Calculated properties

elementary step SiHBr2* + * → SiHBr* + Br* on Mo3Si(110) with Si termination by rev-vdW-DF2 (remark: not checked against measurements) -> reaction energy E_rxn, non-interacting separate adsorbates -0.09 eV
the reaction 1/2 RuSi(s) + SiHCl3(g) → 1/4 Ru2Si3(s) + 3/4 SiCl4(g) + 1/2 H2(g) by RPBE//rev-vdW-DF2 (remark: not checked against measurements) -> electronic energy of reaction -0.06 eV, ΔG_rxn (200 °C, each gas at 1 bar) -0.13 eV, ΔG_rxn (300 °C, each gas at 1 bar) -0.13 eV, ΔG_rxn (400 °C, each gas at 1 bar) -0.14 eV
MoF adsorbed on Mo(110) precovered with 3.6 F per nm², 1.12 nm² cell by optB88-vdW//rev-vdW-DF2 (remark: the same calculation in rev-vdW-DF2 missed its lab check on clean surfaces) -> formation energy w.r.t. Mo(s) + HF(g) + H2(g) -0.51 eV, ΔΔE_ads vs. clean surface (positive = weaker binding) -0.01 eV
NH2/NH3-terminated AlN(0001), with NH2 on 3/4 and NH3 on 1/4 of the topmost Al atoms, reaction Mo(CO)6 → Mo(CO)5* + CO, in-plane cell area 1.00 nm² by ωB97M-V//r2SCAN+rVV10 (remark: not checked against measurements; the polar slab has an unscreened field) -> reaction energy to the adsorbed products, relative to the separated reactants -0.06 eV, reaction energy including product desorption, relative to the separated reactants 0.14 eV, desorption energy E_des of the gas-phase product 0.20 eV
alpha-quartz silicon(IV) oxide (P3_221, #154), Si-site As neighboring a F interstitial defect, charge -1, spin 1/2, about C1 symmetry, nucleus: O with 2 Si at 1.61 to 1.63 Å, 4.24 Å from the atom with the most spin by DD-PBE0 on HSE06 geometries (remark: this charge is never the stable one) -> ¹⁷O A_iso -3.99 MHz, axial component of the ¹⁷O hyperfine tensor, (A∥ − A_iso)/2 -1.85 MHz, e²qQ/h for ¹⁷O -4.81 MHz, local spin population from Voronoi analysis 0.010 electrons
Σ59 (3 3 10)[1-10] symmetric tilt grain boundary in bcc Ta by r²SCAN (remark: not checked against measurements; may depend on the cell's size) -> separation energy 4.49 J m⁻²
(-111)-oriented monoclinic HfO2 after surface hydroxylation (2.3 × 10¹⁴ terminal and 2.3 × 10¹⁴ bridging OH groups/cm²), N atom (bonded to 2 H and N, and to Hf of the surface; donating an H bond to O) of intact adsorbed N2H4, surface coverage 0.76 nm⁻² by PBEsol ΔSCF on r2SCAN+rVV10 geometries (remark: its lab check passed, but had no case like this) -> N 1s BE (vs. E_vac of the adsorbate-free surface, one-point calibration to experiment) 405.60 eV
sphalerite-type Al0.75Sc0.25N with Ti occupying 12.5% of the cation sublattice and compensating vacancies occupying 4.17% of it, cell and ions relaxed to zero stress, single Al28Sc12Ti6N48 SQS cell by r2SCAN+rVV10 -> volume per cation 23.30 Å^3
pseudomorphic Ni on bare TiC(100) by rev-vdW-DF2 (remark: the same calculation in r2SCAN+rVV10 missed its lab check on wetting; the program warned about an electronic state) -> Eb(1 ML) = (E_slab + N E_atom − EML/slab)/N 4.18 eV
strontium-doped HfO2 in the polar Pca2_1 phase, Sr on 3.12% of cation sites with compensating V_O on 1.56% of O sites, film orientation (111), -3% biaxial strain, Hf31SrO63 simulation cell, one quasi-random structure by r2SCAN+rVV10 -> density (ρ) 10.690 g cm⁻³, effective polar phonon frequency 321 1/cm
otherwise H-covered Si(001)-2×1, band of the symmetric Si-H stretch of SiH2 bonded to Cl and Si (one mode per cell) at the reacting site after the step SiH2Cl2(g) → SiH2Cl* + Cl* (at the two atoms of one dimer (bare Si and bare Si)), 2.4 nm² cell by GGA-PBEsol (remark: not checked against measurements; the product may have lower forms) -> per-cell infrared absorption intensity for light polarized normal to the surface 3.2 km/mol
reaction Si2H6* → SiH3SiH2* + H* on Si-terminated CoSi2(111) precovered with 5.4 SiCl per nm², slab cell with a surface area of 1.12 nm² by r2SCAN+rVV10//rev-vdW-DF2 (remark: the same calculation in rev-vdW-DF2 missed its lab check on clean surfaces' barriers) -> forward barrier Ea,fwd, referenced to the adsorbed reactant 0.60 eV, transition-state energy relative to the separately adsorbed products 1.60 eV, transition-state energy referenced to the vapor-phase reactant 0.14 eV
amorphous phase of In-Ga-Zn-O with 1:3:6 cation stoichiometry, O atom (bonded to 1 Ga and 3 Zn at 1.92 to 2.11 Å), undefected host, quenched structure no. 2 by LAK on r2SCAN geometries (remark: such values missed their lab check; a learned potential made the glass) -> nuclear quadrupole coupling constant C_Q of ¹⁷O 3.31 MHz
bare cobalt(0001), reaction [C5H7O2]* + Hf(NMe2)4 → NMe2* + [C5H7O2]Hf(NMe2)3* (Hf(NMe2)4 = tetrakis(dimethylamido)hafnium) at a full inhibitor layer of acetylacetone (enol) (bound by Hacac → C5H7O2* + ½ H2; 2.7 per nm²), less one molecule per cell,, supercell area 1.47 nm², p_gas = 10 Pa by transition-state theory on r2SCAN+rVV10 (remark: not checked against measurements; from a constrained structure, not a true saddle; with estimated vibrations) -> log10 of the forward prefactor in s⁻¹ at 250 °C, with the adsorbed state as the initial state 13.1, log10 of the forward rate constant from the adsorbed state (s⁻¹) at 250 °C 7.6
amorphous Si3N4 surface with 4.3 NH2 nm⁻² and 4.3 NH nm⁻², reaction Ru(tmm)(CO)3 → Ru(tmm)(CO)2* + CO (Ru(tmm)(CO)3 = tricarbonyl(trimethylenemethane)ruthenium) at a full inhibitor layer of butanoic acid (bound by nPrCOOH + NH2* → C4H7O2* + NH3; 4.3 per nm²), in-plane cell area 1.16 nm² by r2SCAN+rVV10 (remark: not checked against measurements; from a constrained structure, not a true saddle; its edge-sharing tetrahedra may be unusually reactive; one patch of a glass that a learned potential made; the slab has a lower form) -> ETS − E(separated reactants) 2.98 eV, barrier height measured from the adsorbed state 3.53 eV, ΔETS, inhibited minus uninhibited surface, each at its best site 2.06 eV
uncoated Cu2O(111) substrate, ordered monolayer of the thiol C6H5F9S (R-SH → RS* + H*, R = 1H,1H,2H,2H-perfluorohexyl, H* on a surface anion), molecules packed at 3.23 per nm², 1 to a cell by rev-vdW-DF2 (remark: this kind of calculation missed its lab check; such changes were mostly too negative; a non-stoichiometric surface may be more stable; includes a rearrangement of the surface) -> WF shift vs. uncoated substrate (flat-band vacuum-level step) -0.63 eV
thermal ALD of WSi2 on Si-terminated tetragonal WSi2(112) using WCl5 and then Si2H6, doses: 10 Pa for 2 s then 100 Pa for 10 s, with 5 s purges by a mean-field microkinetic model on rev-vdW-DF2 (worse than guessing on published processes) (remark: this model missed its lab check; some by-products' volatility is assumed; saturation is unsure, as dense layers rebuild the surface; no growth of WSi2; that may be false, as this functional puts deposition too far uphill) -> net Si GPC at 100 °C 0.00 atoms/nm², net W GPC at 100 °C 0.00 atoms/nm², net Si GPC at 200 °C 0.00 atoms/nm², net W GPC at 200 °C 0.00 atoms/nm²
an O vacancy with added NH near the interface of amorphous HfO2 on amorphous InGa3Zn2O8, 0.2 Å into the amorphous HfO2 from interface 1 by TASK (remark: one site in one model; a metastable level in HSE06; the passivant doesn't stay bonded at the defect; includes a wider rearrangement of the stack; the same calculation in HSE06 missed its lab check) -> ε(+3/+2) − E_VBM, a-InGa3Zn2O8 1.64 eV
SiH3 adsorbed on bare Ir(111), coverage 0.98 per nm², reacted: split into SiH (on Ir) and 2 × H (on Ir), 2 Si-H bonds opened by RPBE (remark: the same calculation in r2SCAN+rVV10 missed its lab check; other products may be lower) -> adsorption energy with surface reaction, referenced to the gas-phase molecule (exothermic negative) -3.86 eV
amorphous InGaZnO4 (cooled at 3 K/ps), O atom (neighbours Ga at 1.94 Å (which has 5 O), Ga at 1.99 Å (5 O), In at 2.24 Å (5 O), In at 2.30 Å (6 O); 1.74 Å from the defect) at an O vacancy (charge +2; the missing O was bonded to 3 Ga; nearest metals Ga at 1.7 Å, Ga at 2.1 Å, Ga at 2.7 Å, Ga at 2.7 Å and In at 3.3 Å) by LAK ΔSCF on r2SCAN geometries (remark: not checked against measurements; a learned potential made the glass; includes a lasting rearrangement of the glass; without the cell's charged background, about 0.2 eV higher per unit of positive charge) -> O 1s binding energy relative to the average for oxygen in the defect-free film 0.02 eV
interstitial F in amorphous In-Ga-Zn oxide (In:Ga:Zn = 1:1:2), at a site where it rests at charge -1 as a fluoride ion, with F bonded to Zn at 2.03 Å, Zn at 2.14 Å, In at 2.20 Å, Fermi level at the conduction band minimum, against ½F2 by HISS (remark: a learned potential made the glass; not checked against measurements; one site in one model) -> formation energy at charge -1 -4.56 eV
silicon carbodiimide nitride (Aea2, #41), C-site As by r²SCAN (remark: this charge state isn't settled) -> net atomic charge of As from Bader analysis, defect charge state -3 1.35 e
tetragonal (P42/nmc) Hf0.5Zr0.5O2 with Ca on 3.12% of the cation sites and compensating vacancies on 1.56% of the O sites, clamped to the polar phase's (001) plane at 0% biaxial strain, in its own lowest orientation, one quasi-random Zr16Hf15CaO63 cell by r2SCAN+rVV10 -> effective coordination of Ca atoms 6.6, mean bond length of calcium atoms 2.324 Å, effective coordination of Hf atoms 6.3, mean bond length of hafnium atoms 2.127 Å, effective coordination of Zr atoms 6.5, mean bond length of zirconium atoms 2.150 Å
the gas-phase reaction V(NEtMe)4 → VH(NEtMe)3 + MeN=CHMe by transition-state theory on ωB97M-V//PBE0-D3(BJ) (remark: not checked against measurements) -> lg(k∞/s⁻¹) at T = 200 °C -9.2, lg(k∞/s⁻¹) at T = 300 °C -5.3, lg(k∞/s⁻¹) at T = 400 °C -2.6